Relaxed structures from a DFT study of SiF4 adsorbed on Si-terminated MnP-type RhSi(011) (axes b < a < c) precovered with 15.2 Si per nm²

They can include metastable forms and reference structures, such as a clean host or a free molecule. Learned potentials proposed many of the starting structures, and made any amorphous part.

A slab (F4Rh48Si73), relaxed in rev-vdW-DF2 with the first 48 atoms held:
125
Lattice="13.2151 0 0 -5.5688 11.9845 0 0 0 27.5" pbc="T T F"
Si 12.645 1.027 6
Si 5.431 1.414 6
Si 7.949 4.023 6
Si 0.735 4.41 6
Si 3.253 7.019 6
Si 9.255 7.406 6
Si -1.443 10.016 6
Si 4.559 10.403 6
Rh 10.353 0.718 6.726
Rh 1.421 2.201 6.726
Rh 5.657 3.714 6.726
Rh 9.94 5.197 6.726
Rh 0.961 6.71 6.726
Rh 5.244 8.194 6.726
Rh -3.735 9.707 6.726
Rh 0.548 11.19 6.726
Rh 3.475 0.243 6.992
Rh 7.711 1.756 6.992
Rh -1.221 3.239 6.992
Rh 3.015 4.752 6.992
Rh 7.298 6.235 6.992
Rh -1.681 7.748 6.992
Rh 2.602 9.231 6.992
Rh 6.838 10.744 6.992
Si 3.701 2.543 7.718
Si 9.702 2.93 7.718
Si -0.995 5.539 7.718
Si 5.006 5.926 7.718
Si 7.524 8.535 7.718
Si 0.31 8.922 7.718
Si 2.828 11.531 7.718
Si -4.386 11.918 7.718
Si 0.161 2.173 8.795
Si 6.162 2.559 8.795
Si 8.68 5.169 8.795
Si 1.466 5.556 8.795
Si 3.984 8.165 8.795
Si -3.23 8.552 8.795
Si -0.712 11.161 8.795
Si 5.289 11.548 8.795
Rh 6.848 0.35 9.521
Rh 11.084 1.863 9.521
Rh 2.152 3.346 9.521
Rh 6.388 4.859 9.521
Rh -2.544 6.343 9.521
Rh 1.692 7.856 9.521
Rh 5.975 9.339 9.521
Rh -3.004 10.852 9.521
Rh 4.226 1.407 9.837
Rh 8.442 2.916 9.812
Rh -0.474 4.399 9.777
Rh 3.761 5.917 9.776
Rh 8.054 7.404 9.797
Rh -0.945 8.916 9.808
Rh 3.364 10.408 9.782
Rh 7.583 11.919 9.792
Si 1.05 10.098 10.438
Si 9.094 0.725 10.51
Si 1.947 1.069 10.522
Si 4.433 3.711 10.498
Si 10.458 4.077 10.478
Si -0.289 6.695 10.527
Si 5.763 7.071 10.485
Si 8.247 9.722 10.468
Si 2.214 6.722 11.546
Si 5.644 0.408 11.618
Si 11.65 0.757 11.579
Si 0.947 3.382 11.576
Si 6.932 3.74 11.631
Si 9.442 6.356 11.602
Si 4.788 9.355 11.599
Si -2.455 9.794 11.647
Rh 2.45 9.03 12.163
Rh -1.351 3.101 12.325
Rh 2.943 4.579 12.315
Rh 7.106 6.064 12.34
Rh 6.783 10.526 12.333
Rh -1.753 7.543 12.397
Rh 3.308 0.1 12.543
Rh 7.648 1.568 12.541
Rh 9.192 4.067 12.538
Rh 8.804 8.52 12.453
Rh -0.18 10.058 12.54
Rh 4.11 11.523 12.515
Rh 0.657 1.115 12.588
Rh 4.949 2.577 12.616
Rh 0.297 5.574 12.614
Rh 4.479 7.119 12.569
Si 1.833 11.204 13.238
Si 10.032 1.818 13.307
Si 2.647 2.37 13.339
Si 5.228 4.893 13.34
Si -2.091 5.349 13.256
Si 0.614 7.872 13.313
Si 6.532 8.269 13.326
Si -4.242 10.833 13.328
Si 3.097 8.222 14.283
Si -0.763 1.944 14.447
Si 6.26 1.386 14.52
Si 1.794 4.526 14.481
Si -0.752 11.396 14.503
Si -0.528 4.235 14.737
Si 7.096 6.139 14.772
Si -2.089 7.648 14.827
Si 6.698 10.402 14.789
Si 8.987 4.79 14.884
Si 3.508 6.038 14.865
Si 9.082 8.69 14.928
Si 4.677 11.488 14.949
Si 2.669 0.35 14.96
Si 8.394 2.517 14.971
Si 4.751 2.983 15.186
Si -0.239 9.121 15.173
Si 2.719 10.308 15.275
Si 10.491 1.613 15.868
Si 2.513 2.584 15.876
Si -2.2 5.507 15.887
Si 6.925 8.238 15.905
Si -4.428 10.794 15.925
Si 5.35 5.096 16.005
F 6.945 0.319 17.887
F -1.159 11.934 18.119
F 5.425 2.264 18.605
Si 5.657 0.711 18.706
F 5.855 0.305 20.212

A slab (F4Rh48Si73), relaxed in rev-vdW-DF2 with the first 48 atoms held:
125
Lattice="13.2151 0 0 -5.5688 11.9845 0 0 0 27.5" pbc="T T F"
Si 12.645 1.027 6
Si 5.431 1.414 6
Si 7.949 4.023 6
Si 0.735 4.41 6
Si 3.253 7.019 6
Si 9.255 7.406 6
Si -1.443 10.016 6
Si 4.559 10.403 6
Rh 10.353 0.718 6.726
Rh 1.421 2.201 6.726
Rh 5.657 3.714 6.726
Rh 9.94 5.197 6.726
Rh 0.961 6.71 6.726
Rh 5.244 8.194 6.726
Rh -3.735 9.707 6.726
Rh 0.548 11.19 6.726
Rh 3.475 0.243 6.992
Rh 7.711 1.756 6.992
Rh -1.221 3.239 6.992
Rh 3.015 4.752 6.992
Rh 7.298 6.235 6.992
Rh -1.681 7.748 6.992
Rh 2.602 9.231 6.992
Rh 6.838 10.744 6.992
Si 3.701 2.543 7.718
Si 9.702 2.93 7.718
Si -0.995 5.539 7.718
Si 5.006 5.926 7.718
Si 7.524 8.535 7.718
Si 0.31 8.922 7.718
Si 2.828 11.531 7.718
Si -4.386 11.918 7.718
Si 0.161 2.173 8.795
Si 6.162 2.559 8.795
Si 8.68 5.169 8.795
Si 1.466 5.556 8.795
Si 3.984 8.165 8.795
Si -3.23 8.552 8.795
Si -0.712 11.161 8.795
Si 5.289 11.548 8.795
Rh 6.848 0.35 9.521
Rh 11.084 1.863 9.521
Rh 2.152 3.346 9.521
Rh 6.388 4.859 9.521
Rh -2.544 6.343 9.521
Rh 1.692 7.856 9.521
Rh 5.975 9.339 9.521
Rh -3.004 10.852 9.521
Rh 4.226 1.406 9.837
Rh 8.442 2.916 9.813
Rh -0.474 4.399 9.776
Rh 3.762 5.918 9.775
Rh 8.054 7.404 9.798
Rh -0.946 8.916 9.808
Rh 3.363 10.408 9.781
Rh 7.583 11.919 9.792
Si 1.049 10.1 10.438
Si 9.093 0.725 10.511
Si 1.948 1.068 10.522
Si 4.434 3.711 10.496
Si 10.458 4.077 10.477
Si -0.289 6.696 10.527
Si 5.763 7.071 10.486
Si 8.247 9.722 10.469
Si 2.214 6.721 11.544
Si 5.646 0.408 11.62
Si 11.65 0.757 11.579
Si 0.946 3.381 11.575
Si 6.932 3.74 11.631
Si 9.442 6.357 11.602
Si 4.788 9.356 11.599
Si -2.455 9.796 11.648
Rh 2.449 9.03 12.155
Rh -1.351 3.102 12.325
Rh 2.944 4.579 12.31
Rh 7.106 6.064 12.343
Rh 6.783 10.526 12.335
Rh -1.752 7.544 12.398
Rh 3.309 0.101 12.548
Rh 7.648 1.568 12.546
Rh 9.191 4.067 12.537
Rh 8.805 8.521 12.454
Rh -0.179 10.059 12.543
Rh 4.11 11.523 12.516
Rh 0.657 1.115 12.587
Rh 4.949 2.577 12.615
Rh 0.297 5.575 12.614
Rh 4.478 7.122 12.569
Si 1.836 11.201 13.241
Si 10.032 1.818 13.307
Si 2.647 2.371 13.339
Si 5.227 4.893 13.338
Si -2.092 5.349 13.255
Si 0.617 7.871 13.311
Si 6.533 8.269 13.328
Si -4.242 10.834 13.329
Si 3.091 8.233 14.281
Si -0.761 1.942 14.445
Si 6.26 1.387 14.527
Si 1.794 4.526 14.477
Si -0.754 11.401 14.509
Si -0.529 4.233 14.734
Si 3.505 6.043 14.849
Si 7.092 6.14 14.776
Si -2.093 7.645 14.829
Si 6.696 10.402 14.79
Si 8.984 4.79 14.882
Si 9.08 8.69 14.929
Si 2.665 0.354 14.963
Si 8.396 2.517 14.971
Si 4.676 11.488 14.952
Si 4.751 2.985 15.188
Si -0.248 9.124 15.163
Si 2.714 10.315 15.289
Si 10.495 1.615 15.866
Si 2.512 2.591 15.876
Si -2.203 5.503 15.887
Si 6.924 8.239 15.909
Si -4.43 10.795 15.925
Si 5.34 5.103 16.003
F 1.016 6.291 17.409
F 2.727 8.105 18.029
Si 1.428 7.35 18.501
F 0.256 8.381 18.7
F 1.715 6.611 19.859

A slab (F4Rh48Si73), relaxed in rev-vdW-DF2 with the first 48 atoms held:
125
Lattice="13.2151 0 0 -5.5688 11.9845 0 0 0 27.5" pbc="T T F"
Si 12.645 1.027 6
Si 5.431 1.414 6
Si 7.949 4.023 6
Si 0.735 4.41 6
Si 3.253 7.019 6
Si 9.255 7.406 6
Si -1.443 10.016 6
Si 4.559 10.403 6
Rh 10.353 0.718 6.726
Rh 1.421 2.201 6.726
Rh 5.657 3.714 6.726
Rh 9.94 5.197 6.726
Rh 0.961 6.71 6.726
Rh 5.244 8.194 6.726
Rh -3.735 9.707 6.726
Rh 0.548 11.19 6.726
Rh 3.475 0.243 6.992
Rh 7.711 1.756 6.992
Rh -1.221 3.239 6.992
Rh 3.015 4.752 6.992
Rh 7.298 6.235 6.992
Rh -1.681 7.748 6.992
Rh 2.602 9.231 6.992
Rh 6.838 10.744 6.992
Si 3.701 2.543 7.718
Si 9.702 2.93 7.718
Si -0.995 5.539 7.718
Si 5.006 5.926 7.718
Si 7.524 8.535 7.718
Si 0.31 8.922 7.718
Si 2.828 11.531 7.718
Si -4.386 11.918 7.718
Si 0.161 2.173 8.795
Si 6.162 2.559 8.795
Si 8.68 5.169 8.795
Si 1.466 5.556 8.795
Si 3.984 8.165 8.795
Si -3.23 8.552 8.795
Si -0.712 11.161 8.795
Si 5.289 11.548 8.795
Rh 6.848 0.35 9.521
Rh 11.084 1.863 9.521
Rh 2.152 3.346 9.521
Rh 6.388 4.859 9.521
Rh -2.544 6.343 9.521
Rh 1.692 7.856 9.521
Rh 5.975 9.339 9.521
Rh -3.004 10.852 9.521
Rh 4.226 1.407 9.837
Rh 8.442 2.916 9.813
Rh -0.474 4.399 9.776
Rh 3.761 5.918 9.776
Rh 8.054 7.404 9.798
Rh -0.946 8.916 9.809
Rh 3.364 10.408 9.783
Rh 7.583 11.919 9.792
Si 1.05 10.098 10.439
Si 9.095 0.725 10.509
Si 1.947 1.069 10.522
Si 4.432 3.712 10.497
Si 10.459 4.077 10.478
Si -0.289 6.695 10.527
Si 5.763 7.071 10.485
Si 8.247 9.722 10.469
Si 2.214 6.722 11.546
Si 5.643 0.408 11.617
Si 11.65 0.756 11.579
Si 0.947 3.381 11.575
Si 6.932 3.74 11.63
Si 9.442 6.357 11.602
Si 4.788 9.355 11.6
Si -2.455 9.794 11.647
Rh 2.451 9.031 12.166
Rh -1.351 3.101 12.324
Rh 2.943 4.579 12.315
Rh 7.106 6.063 12.342
Rh 6.783 10.526 12.334
Rh -1.753 7.543 12.397
Rh 3.308 0.1 12.544
Rh 7.648 1.569 12.542
Rh 9.192 4.067 12.538
Rh 8.805 8.52 12.454
Rh -0.181 10.058 12.542
Rh 4.11 11.523 12.514
Rh 0.657 1.114 12.587
Rh 4.948 2.577 12.614
Rh 0.296 5.574 12.613
Rh 4.479 7.119 12.569
Si 1.832 11.206 13.232
Si 10.033 1.818 13.306
Si 2.646 2.369 13.339
Si 5.228 4.892 13.339
Si -2.091 5.348 13.256
Si 0.613 7.871 13.312
Si 6.533 8.268 13.327
Si -4.241 10.834 13.329
Si 3.094 8.216 14.283
Si -0.762 1.943 14.446
Si 6.26 1.385 14.52
Si 1.793 4.522 14.482
Si -0.751 11.395 14.508
Si -0.529 4.234 14.736
Si 7.095 6.139 14.773
Si -2.088 7.647 14.828
Si 6.699 10.401 14.79
Si 8.986 4.789 14.884
Si 3.507 6.033 14.863
Si 9.083 8.689 14.928
Si 4.68 11.488 14.948
Si 2.671 0.35 14.962
Si 8.395 2.515 14.967
Si 4.753 2.984 15.182
Si -0.238 9.12 15.174
Si 2.723 10.307 15.264
Si 10.492 1.613 15.868
Si 2.517 2.584 15.877
Si -2.201 5.505 15.887
Si 6.928 8.237 15.907
Si -4.427 10.794 15.925
Si 5.349 5.096 16.005
F 7.623 0.18 18.094
F 5.08 0.558 18.057
F 6.675 2.554 18.379
Si 6.441 1.03 18.696
F 6.386 0.819 20.253

A slab (F4Rh48Si73), relaxed in rev-vdW-DF2 with the first 48 atoms held:
125
Lattice="13.2151 0 0 -5.5688 11.9845 0 0 0 27.5" pbc="T T F"
Si 12.645 1.027 6
Si 5.431 1.414 6
Si 7.949 4.023 6
Si 0.735 4.41 6
Si 3.253 7.019 6
Si 9.255 7.406 6
Si -1.443 10.016 6
Si 4.559 10.403 6
Rh 10.353 0.718 6.726
Rh 1.421 2.201 6.726
Rh 5.657 3.714 6.726
Rh 9.94 5.197 6.726
Rh 0.961 6.71 6.726
Rh 5.244 8.194 6.726
Rh -3.735 9.707 6.726
Rh 0.548 11.19 6.726
Rh 3.475 0.243 6.992
Rh 7.711 1.756 6.992
Rh -1.221 3.239 6.992
Rh 3.015 4.752 6.992
Rh 7.298 6.235 6.992
Rh -1.681 7.748 6.992
Rh 2.602 9.231 6.992
Rh 6.838 10.744 6.992
Si 3.701 2.543 7.718
Si 9.702 2.93 7.718
Si -0.995 5.539 7.718
Si 5.006 5.926 7.718
Si 7.524 8.535 7.718
Si 0.31 8.922 7.718
Si 2.828 11.531 7.718
Si -4.386 11.918 7.718
Si 0.161 2.173 8.795
Si 6.162 2.559 8.795
Si 8.68 5.169 8.795
Si 1.466 5.556 8.795
Si 3.984 8.165 8.795
Si -3.23 8.552 8.795
Si -0.712 11.161 8.795
Si 5.289 11.548 8.795
Rh 6.848 0.35 9.521
Rh 11.084 1.863 9.521
Rh 2.152 3.346 9.521
Rh 6.388 4.859 9.521
Rh -2.544 6.343 9.521
Rh 1.692 7.856 9.521
Rh 5.975 9.339 9.521
Rh -3.004 10.852 9.521
Rh 4.226 1.406 9.837
Rh 8.442 2.916 9.813
Rh -0.474 4.399 9.776
Rh 3.762 5.918 9.775
Rh 8.054 7.404 9.798
Rh -0.946 8.916 9.808
Rh 3.363 10.408 9.781
Rh 7.583 11.919 9.792
Si 1.049 10.1 10.438
Si 9.093 0.725 10.511
Si 1.948 1.068 10.522
Si 4.434 3.711 10.496
Si 10.458 4.077 10.478
Si -0.289 6.695 10.527
Si 5.763 7.071 10.486
Si 8.247 9.722 10.469
Si 2.214 6.721 11.544
Si 5.646 0.408 11.62
Si 11.65 0.757 11.579
Si 0.947 3.381 11.575
Si 6.932 3.74 11.631
Si 9.442 6.357 11.603
Si 4.788 9.356 11.599
Si -2.454 9.796 11.648
Rh 2.449 9.029 12.155
Rh -1.351 3.102 12.325
Rh 2.944 4.579 12.31
Rh 7.106 6.064 12.343
Rh 6.783 10.526 12.335
Rh -1.752 7.544 12.398
Rh 3.309 0.101 12.548
Rh 7.648 1.568 12.546
Rh 9.192 4.067 12.537
Rh 8.805 8.521 12.454
Rh -0.179 10.059 12.543
Rh 4.11 11.523 12.516
Rh 0.657 1.115 12.587
Rh 4.949 2.577 12.615
Rh 0.297 5.575 12.614
Rh 4.479 7.122 12.569
Si 1.836 11.2 13.242
Si 10.032 1.818 13.307
Si 2.647 2.371 13.339
Si 5.228 4.893 13.338
Si -2.092 5.349 13.255
Si 0.617 7.872 13.312
Si 6.533 8.269 13.328
Si -4.241 10.834 13.329
Si 3.092 8.234 14.28
Si -0.761 1.943 14.445
Si 6.261 1.386 14.527
Si 1.794 4.526 14.477
Si -0.753 11.399 14.509
Si -0.529 4.234 14.734
Si 3.505 6.043 14.847
Si 7.093 6.141 14.776
Si -2.093 7.644 14.829
Si 6.696 10.402 14.79
Si 8.985 4.79 14.882
Si 9.08 8.689 14.929
Si 2.667 0.353 14.963
Si 8.396 2.517 14.97
Si 4.676 11.488 14.952
Si 4.752 2.985 15.188
Si -0.247 9.122 15.165
Si 2.715 10.315 15.29
Si 10.495 1.615 15.866
Si 2.513 2.59 15.876
Si -2.202 5.503 15.888
Si 6.923 8.24 15.909
Si -4.43 10.794 15.925
Si 5.34 5.103 16.002
F 1.064 6.304 17.416
F 2.833 8.069 18.015
Si 1.522 7.347 18.505
F 0.383 8.41 18.726
F 1.812 6.596 19.855

A slab (F4Rh48Si73), relaxed in rev-vdW-DF2 with the first 48 atoms held:
125
Lattice="13.2151 0 0 -5.5688 11.9845 0 0 0 27.5" pbc="T T F"
Si 12.645 1.027 6
Si 5.431 1.414 6
Si 7.949 4.023 6
Si 0.735 4.41 6
Si 3.253 7.019 6
Si 9.255 7.406 6
Si -1.443 10.016 6
Si 4.559 10.403 6
Rh 10.353 0.718 6.726
Rh 1.421 2.201 6.726
Rh 5.657 3.714 6.726
Rh 9.94 5.197 6.726
Rh 0.961 6.71 6.726
Rh 5.244 8.194 6.726
Rh -3.735 9.707 6.726
Rh 0.548 11.19 6.726
Rh 3.475 0.243 6.992
Rh 7.711 1.756 6.992
Rh -1.221 3.239 6.992
Rh 3.015 4.752 6.992
Rh 7.298 6.235 6.992
Rh -1.681 7.748 6.992
Rh 2.602 9.231 6.992
Rh 6.838 10.744 6.992
Si 3.701 2.543 7.718
Si 9.702 2.93 7.718
Si -0.995 5.539 7.718
Si 5.006 5.926 7.718
Si 7.524 8.535 7.718
Si 0.31 8.922 7.718
Si 2.828 11.531 7.718
Si -4.386 11.918 7.718
Si 0.161 2.173 8.795
Si 6.162 2.559 8.795
Si 8.68 5.169 8.795
Si 1.466 5.556 8.795
Si 3.984 8.165 8.795
Si -3.23 8.552 8.795
Si -0.712 11.161 8.795
Si 5.289 11.548 8.795
Rh 6.848 0.35 9.521
Rh 11.084 1.863 9.521
Rh 2.152 3.346 9.521
Rh 6.388 4.859 9.521
Rh -2.544 6.343 9.521
Rh 1.692 7.856 9.521
Rh 5.975 9.339 9.521
Rh -3.004 10.852 9.521
Rh 4.226 1.407 9.837
Rh 8.442 2.916 9.813
Rh -0.474 4.399 9.776
Rh 3.762 5.918 9.776
Rh 8.054 7.404 9.798
Rh -0.946 8.916 9.809
Rh 3.364 10.408 9.783
Rh 7.583 11.919 9.792
Si 1.05 10.098 10.439
Si 9.095 0.725 10.509
Si 1.947 1.068 10.522
Si 4.432 3.712 10.496
Si 10.458 4.077 10.477
Si -0.289 6.695 10.527
Si 5.763 7.07 10.486
Si 8.247 9.722 10.469
Si 2.214 6.722 11.546
Si 5.642 0.407 11.617
Si 11.65 0.755 11.578
Si 0.947 3.381 11.575
Si 6.931 3.74 11.63
Si 9.441 6.356 11.602
Si 4.788 9.354 11.6
Si -2.455 9.794 11.647
Rh 2.45 9.03 12.165
Rh -1.351 3.1 12.323
Rh 2.943 4.579 12.313
Rh 7.106 6.063 12.343
Rh 6.783 10.525 12.334
Rh -1.753 7.542 12.397
Rh 3.308 0.099 12.546
Rh 7.648 1.568 12.541
Rh 9.192 4.067 12.537
Rh 8.804 8.519 12.454
Rh -0.181 10.058 12.542
Rh 4.11 11.523 12.513
Rh 0.656 1.114 12.586
Rh 4.948 2.576 12.612
Rh 0.296 5.574 12.613
Rh 4.478 7.118 12.57
Si 1.832 11.205 13.233
Si 10.034 1.817 13.305
Si 2.645 2.369 13.339
Si 5.227 4.892 13.339
Si -2.091 5.348 13.256
Si 0.613 7.871 13.312
Si 6.533 8.268 13.327
Si -4.241 10.833 13.329
Si 3.093 8.217 14.283
Si -0.762 1.943 14.445
Si 6.26 1.385 14.52
Si 1.793 4.523 14.481
Si -0.751 11.395 14.509
Si -0.529 4.234 14.736
Si 7.094 6.138 14.774
Si -2.088 7.647 14.828
Si 6.698 10.401 14.79
Si 8.986 4.789 14.884
Si 3.507 6.034 14.864
Si 9.083 8.689 14.928
Si 4.678 11.488 14.948
Si 2.671 0.35 14.963
Si 8.396 2.516 14.963
Si 4.752 2.984 15.18
Si -0.237 9.12 15.173
Si 2.721 10.307 15.266
Si 10.491 1.613 15.866
Si 2.517 2.585 15.876
Si -2.201 5.505 15.887
Si 6.928 8.238 15.907
Si -4.428 10.794 15.925
Si 5.348 5.095 16.006
F 7.68 0.194 18.132
F 5.207 0.894 18.122
F 7.051 2.681 18.322
Si 6.631 1.216 18.714
F 6.586 1.085 20.28
